Simulation summary

| compound | space group | system | functional | remark | result |
|---|---|---|---|---|---|
| low quartz (SiO2) | - | copper–carbon defect pair (Cu(i)–C(Si)), charge +2, C1 symmetry, local vibrational mode: the 2nd highest of 2 | r²SCAN | - | mode kinetic energy fraction on the defect C 0.66; mode kinetic energy fraction on O at 1.30 Å from the defect's C 0.12; mode kinetic energy fraction on O at 1.28 Å from the defect's C 0.12; mode kinetic energy fraction on O at 1.27 Å from the defect's C 0.03; angle of the mode eigenvector to the crystallographic c axis at the defect's carbon atom 64 degrees |
| SiH2(NMe2)2 adsorbed on bare monoclinic ZrO2(-111) | - | non-dissociative adsorption, θ = 0.75 nm⁻² | HSE06-D3//r2SCAN+rVV10 | not checked against measurements | E_ads (negative for stable adsorption) -2.48 eV |
| the gas-phase reaction AlH3(SMe2) → AlH3 + Me2S | - | - | a collision-limit estimate on ωB97M(2)//PBE0-D3(BJ) | not checked against measurements | log10 of the upper limit to the high-pressure-limit rate constant (s⁻¹) at 200 °C 7.3; log10 of the upper limit to the high-pressure-limit rate constant (s⁻¹) at 300 °C 8.9; log10 of the upper limit to the high-pressure-limit rate constant (s⁻¹) at 400 °C 10.0 |
| wurtzite AlN with Sc on 25% of the cation sites | - | stress-free, one quasi-random Al36Sc12N48 cell | HSE06 on r2SCAN+rVV10 geometries | this method missed its lab check | computed energy band gap (counting any defect levels) 4.81 eV |
| H-transfer step from adsorbed BH2 to the Mo(321) surface, BH2* → BH* + H* | - | - | harmonic transition-state theory on optB88-vdW//rev-vdW-DF2 | the same calculation in rev-vdW-DF2 missed its lab check on barriers | decadic logarithm of the forward rate coefficient in s⁻¹ at 200 °C 9.9; decadic logarithm of the forward rate coefficient in s⁻¹ at 300 °C 10.5; decadic logarithm of the forward rate coefficient in s⁻¹ at 400 °C 10.9; log10(k_rev/s⁻¹) at 300 °C, per site at unit coverages 8.8 |
| the reaction Ru(PhEt)(chd)* → Ru(chd)* + PhEt* on Ru(0001) precovered with 0.6 PhEt per nm² | - | 1.59 nm² cell, PhEt: ethylbenzene, chd: 1,3-cyclohexadiene | rev-vdW-DF2 | this method missed its lab check on clean surfaces' barriers; any barrier to entering the layer is left out; DFT didn't follow the whole path | TS energy vs. gas-phase reactant -0.62 eV |
| 4H-SiC | P63mc | vacancy of C, on the quasi-cubic site of C, net spin 0 μB at charge +2 and 1 μB at charge +1 | HISS | such values missed their lab check | 0 K emission peak width (FWHM) for capture of a VBM hole by the +1 charge state 0.46 eV |
| gaseous SnCl2I2 | - | name: dichlorodiiodotin | binary-encounter-Bethe (BEB) theory on Hartree-Fock orbitals with an ωB97M-V threshold | not checked against measurements | total ionisation cross section σ_ion for 100 eV electrons 17.4 Å²; total ionisation cross section σ_ion for 200 eV electrons 12.9 Å²; total ionisation cross section σ_ion for 500 eV electrons 7.17 Å²; total ionisation cross section σ_ion for 1000 eV electrons 4.25 Å² |
| the reaction MoO(NH)(OH)* → Mo(NH)(OH)* + O* on β-Mo2N(001) | - | - | non-spin-polarized r2SCAN+rVV10//rev-vdW-DF2 in VASP | the same calculation in rev-vdW-DF2 missed its lab check; these minima needn't be the lowest | forward barrier height from the neighboring reactant-side minimum to the saddle point 0.744 eV; reverse reaction barrier, E_b,rev, from the minimum reached by downhill relaxation from the TS to the product side 0.300 eV |
| P42/nmc tetragonal ZrO2, Gd on 6.25% of cation sites, compensating O vacancies on 1.56% of O sites | - | in-plane lattice fixed to the polar phase's (001) plane at -1% biaxial strain, most stable orientation of this phase, one Zr30Gd2O63 special quasirandom structure | PBEsol | the same calculation in r2SCAN+rVV10 missed its lab check | average clamped static dielectric constant 42.6; out-of-plane static permittivity at fixed strain, fourfold axis in plane 54.3; smallest eigenvalue of the static ε_r tensor at zero strain change 22.2; ε_2^S (static, ε_1^S ≤ ε_2^S ≤ ε_3^S, principal values) 48.8; largest principal static relative permittivity ε^S 56.7 |
| the gas-phase reaction Co(MeCp)2 → Co(MeCp) + MeCp | - | - | PBE0-D3(BJ) | a ground state's spin is unsure | closest Co···C distance to the leaving ligand in the undissociated reactant 2.079 angstrom; longest Co–C distance to the leaving group in the reactant 2.129 angstrom; cumulative Wiberg-Mayer bond order of the leaving ligand to the remaining fragment 1.23; sum of Bader atomic charges over the leaving ligand in the reactant -0.37 e; bond snapping energy (electronic, unrelaxed fragments) 379 kJ/mol |
| gas-phase reaction Mo(NEtMe)5 → Mo(NHMe)(NEtMe)4 + C2H4 | - | - | r2SCAN-D4//PBE0-D3(BJ) | not checked against measurements | single-step enthalpy barrier at 298 K 243.7 kJ/mol |
| bulk CaF2 crystal | Fm-3m | etch reaction CaF2(s) + 2 Hacac(g) → Ca(acac)2(g) + 2 HF(g) | RPBE//r2SCAN+rVV10 | only r2SCAN+rVV10 has a lab check's verdict | ΔE_overall per atom removed 2.32 eV |
| C11b MoSi2(110) / 4 atomic planes of rock-salt TiN(001) / C11b MoSi2(110) junction | - | bottom/middle/top, surface cell ratio 6:12:6, ε_max = 2.5%, in-plane rotation of close-packed rows between adjacent crystals 3° (lower interface), 3° (upper interface) | PBEsol | the same calculation in r2SCAN missed its lab check; an idealized interface | W_adh of the upper MoSi2 on TiN 1.46 J m⁻² |
| YF3 surface with (010) orientation | - | reaction Y* + F* + Ga(NMe2)3(g) → Y(NMe2)* + GaF(NMe2)2(g) at a top Y atom (originally bonded to 8 F), 1.66 nm² slab cell | ωB97M-V//r2SCAN+rVV10 | not checked against measurements | reaction energy of the ligand's uptake 0.73 eV |
| EtCOOH adsorbed on bare Ir(111) | - | non-dissociative adsorption, θ = 0.98 nm⁻² | r2SCAN+rVV10 | - | substrate deformation energy E_def,sub 0.06 eV; distortion energy of the adsorbate, E_dist,ads 0.15 eV; interaction energy of adsorbate and substrate frozen in their adsorbed geometries -1.27 eV; nonlocal dispersion contribution to the adsorption energy -0.37 eV |
| gaseous GaMeCl2⁺ | - | doublet, cation of: dichloro(methyl)gallium | ωB97X-D3(BJ) | - | Hirshfeld charge on Ga 0.69 e; methyl ligand charge (Hirshfeld) 0.32 e; Hirshfeld (stockholder) charge of each Cl atom -0.01 e; Hirshfeld spin density on Ga 0.14; Hirshfeld spin population of the methyl group 0.67; Hirshfeld spin density on each chlorine atom 0.09 |
| diamond-cubic Ge | - | divacancy (V(Ge)–V(Ge)), at the measured lattice, charge -3, spin 1/2, about C1 symmetry, nucleus: Ge with 3 Ge at 2.49 to 2.53 Å, 4.28 Å from the atom with the most spin | DD-PBE0 on HSE06 geometries | probably depends on the cell's size; sensitive to the k-mesh | atomic spin population (Voronoi partitioning) 0.023 electrons |
| a-InGaZnO4 (cooling rate 270 K/ps) | - | In atom (bonded to 6 O at 2.10 to 2.30 Å), defect-free, melt-quenched sample 3 | LAK on r2SCAN geometries | such values missed their lab check, which had only other elements; a learned potential made the glass | C_Q(¹¹⁵In) -93 MHz |
| C | Fd-3m | in tension along [221], other stresses relaxed | RPBE | the same calculation in r2SCAN missed its lab check | tensile σ_ideal (first true-stress peak) 83.5 GPa |
| complex of HfH(CH3O)3 with AlH2(CH3O) formed when Hf(CH3O)4 and AlH3 exchange ligands in the gas phase | - | singlet spin state | PBE0-D3(BJ)//ωB97X-D3(BJ) | not checked against measurements | enthalpy minus the summed enthalpies of the isolated reactants, all at 298 K -171.8 kJ/mol |
| β-Si3N4(0001) with 6.0 NH2 and 6.0 NH per nm² | - | band of the N-H stretch of hydrogen-bonded NH bonded to Hf and Si (one mode per cell) at the reacting site after the step N-H* + Hf(MeCp)2Me(OMe) → N-Hf(MeCp)2(OMe)* + CH4, 1.5 nm² cell | PBEsol | not checked against measurements; the product may have lower forms | integrated IR absorption intensity per cell, polarised along the surface normal 79 km/mol |
| vacancy-compensated Sr-doped Pca2₁ ZrO2, Sr on 3.12% of cation sites and vacancies on 1.56% of O sites | - | biaxially strained (0%) (111) film, single Zr31SrO63 SQS, coherent polarization reversal, O-crossing path through Pbcm (cation planes traversed) | PBEsol | not checked against measurements | energy barrier to polarisation reversal, ΔE_b 132.9 meV per formula unit; energy of the polarization-reversed state with respect to the starting state, for a fixed dopant arrangement -0.1 meV per formula unit; P_s = ΔP/2 along the c axis 64.6 μC cm⁻² |
| CuAl | C2/m | stoichiometric crystal, cell with β = 125° | r2SCAN + transition-state theory with r2SCAN vibrations | this method missed its lab check on diffusion in compounds; leaves out a mechanism that could be faster; a lower path may exist | activation energy for net-transport (non-tracer) diffusion of Al along the c axis at 300 °C 2.06 eV; log₁₀ of the c-axis Al diffusivity for net mass transport (not the tracer diffusivity) in cm²/s at 100 °C -27.9; log₁₀ of the c-axis Al diffusivity for net mass transport (not the tracer diffusivity) in cm²/s at 300 °C -18.3; log₁₀ of the c-axis Al diffusivity for net mass transport (not the tracer diffusivity) in cm²/s at 400 °C -15.6; pre-exponential factor of the net-transport (non-tracer) diffusion coefficient of Al along the c axis 0.6 cm²/s; activation volume for net-transport (non-tracer) diffusion of Al along the c axis 0.50 atomic volumes |